DFT results

CaHf4O9 (P-1, No. 2); r2SCAN; net magnetization: 0.00 μB/atom